Calculated properties

DFT-r2SCAN run on low-density amorphous InGaZnO₄ (4.75 g/cm³), O atom (of a hydroxyl; neighbours Zn at 2.02 Å (which has 4 O), Zn at 2.16 Å (5 O), In at 2.31 Å (3 O); H at 0.966 Å; 0.97 Å from the defect) at interstitial H (charge -1; as a hydroxyl; nearest metals Zn at 2.6 Å, Zn at 2.6 Å, In at 2.7 Å, Ga at 2.8 Å and Ga at 3.1 Å) (remark: such values missed their lab check; a learned potential made the glass; metals trap two of the electrons, and in HSE06 such forms are almost never as stable as charge +1) finished: quadrupole coupling C_Q of ¹⁷O = -6.62 MHz, field-gradient asymmetry η = 0.71
RPBE run on C at the coincidence-site interface formed by Ir(111) and wurtzite-type AlN(000-1) with N termination, one solute atom per 0.77 nm², matched at 4:3 surface cells, rotated by 30°, AlN strained by 1% and 1% (remark: the same calculation in r2SCAN missed its lab check; an idealized interface, with no sites tried inside the AlN; includes a transfer of charge that parted faces wouldn't have) finished: Rice-Wang change in the work of separation per solute atom (negative if embrittling) (solute on the AlN fracture surface) = -2.22 eV
RPBE at r2SCAN's lattice run on Si2N2O [Cmc21], F on O's site next to a vacancy of Si, charge -3, C1 symmetry, atom: the defect's F, with 1 Si as neighbours finished: single-atom (Einstein) wavenumber (stiffest axis, with all other atoms held) = 696 cm-1
r2SCAN with a full core hole run on a-InGaZnO (In:Ga:Zn = 2:2:1), O atom (neighbours Ga at 1.85 Å (which has 4 O), Ga at 1.85 Å (4 O), In at 2.15 Å (5 O)), defect-free, quenched sample 4, 1 eV broadening, energy scale calibrated to ZnO's measured peak (remark: such values missed their lab check; a learned potential made the glass) finished: onset of the O K-edge absorption (where the cross-section reaches 0.25 Mb) = 532.53 eV, centroid of the O K-edge absorption (over 528 to 548 eV) = 538.78 eV, peak energy of the O K-edge absorption (1st of 4 peaks) = 534.2 eV, peak energy of the O K-edge absorption (2nd of 4 peaks) = 537.4 eV, peak energy of the O K-edge absorption (3rd of 4 peaks) = 539.9 eV, peak energy of the O K-edge absorption (4th of 4 peaks) = 546.7 eV